Task: estimate the r²SCAN+rVV10 result for AgGaSe2(110) (I-42d) on a CdGeAs2(110) (I-42d) substrate, fit 3 (remark: this method missed its lab check).
Answer: valence band offset ΔEv (positive if lower in CdGeAs2) -0.52 eV and conduction band offset ΔEc (positive if lower in CdGeAs2) 0.18 eV

Task: estimate the HSE result for CuGaSe2(110) (I-42d) on a ZnGeP2(110) (I-42d) substrate (remark: not checked against measurements).
Answer: valence band offset ΔEv (positive if lower in ZnGeP2) 0.03 eV and conduction band offset ΔEc (positive if lower in ZnGeP2) -0.46 eV

Task: estimate the r²SCAN+rVV10 with HSE06 band edges result for Cmce P(010) on I-42m Cu2ZnGeSe4(101).
Answer: valence band offset ΔEv (positive if lower in Cu2ZnGeSe4) 0.62 eV and conduction band offset ΔEc (positive if lower in Cu2ZnGeSe4) 0.21 eV

Task: estimate the r²SCAN+rVV10 with dielectric-dependent hybrid r²SCAN band edges result for InP(100) (F-43m) on a CuI(100) (F-43m) substrate, fit 2 (remark: not checked against measurements).
Answer: valence band offset ΔEv (positive if lower in CuI) -0.60 eV and conduction band offset ΔEc (positive if lower in CuI) -2.00 eV